With r2SCAN+rVV10, we obtain for the band of the Hf-O stretch of OH bonded to Hf (one mode per cell) at the reacting site after the step O-H* + O-Hf(OH)3* → (O)2Hf(OH)2* + H2O (earlier: HfCl4 binds at O-H and loses Cl as HCl, then H2O replaces the grafted group's Cl with OH, releasing HCl (three times)) on hydroxylated m-HfO2(-111) (2.3 terminal OH and 2.3 μ-OH per nm²) (1.3 nm² cell) (remark: such values missed their lab check in r2SCAN+rVV10; the product may have lower forms) a ν̃_harm of 691 1/cm and a harmonic wavenumber after deuteration (H → D) of 668 1/cm. With r2SCAN+rVV10//rev-vdW-DF2, we obtain for I transfer to the surface (TiI4* → TiI3* + I*) on the Al-terminated Al3Ti(110) slab with a preadsorbed H layer of 17.1 atoms nm⁻² (1.4 nm² cell) (remark: the same calculation in rev-vdW-DF2 missed its lab check on clean surfaces' barriers; the search may have missed a lower arrangement of the layer) a transition-state energy relative to the gas-phase reactant of -1.41 eV and an ETS(covered) − ETS(clean), both relative to the gas phase of 1.22 eV. With PBEsol ΔSCF on r2SCAN+rVV10 geometries, we obtain for a surface O atom (bonded to 2 Ta, and to Al of the adsorbate; 2.5 Å below the adsorbate-free surface's top heavy atom) beside the adsorbed product of the step O-H* + O-AlEt2* → (O)2AlEt* + C2H6 (earlier: AlEt3 monomer binds at O-H and loses Et as C2H6) on amorphous Ta2O5 with 4.7 OH per nm² (coverage 0.79 per nm²) (remark: its lab check passed, but had no case like this; one small patch, and a learned potential made the glass; the surface is metastable, as it has a lower form; the product may have lower forms) an O 1s core ionization energy (relative to the vacuum level of the surface with no adsorbate, calibrated using one experimental peak) of 536.04 eV and a ΔEB(O 1s) relative to the substrate line of 0.70 eV. Calculations on the band of the bend of CH bonded to two C and Hf (the 6th highest in wavenumber of 6 such; 3 modes per cell) at the reacting site after the step O-H* + (O)2Hf(C5H5)(NMe2)* → (O)3Hf(C5H5)* + HNMe2 (earlier: HfCp(NMe2)3 binds at O-H and loses NMe2 as HNMe2, then the grafted group loses NMe2 as HNMe2 to another O-H) on amorphous SiO2 with 4.1 OH/nm² (1.5 nm² cell) with GGA-PBEsol (remark: not checked against measurements; one small patch, and a learned potential made the glass; the product may have lower forms) yield an infrared intensity per cell for polarization perpendicular to the surface of 110 km/mol.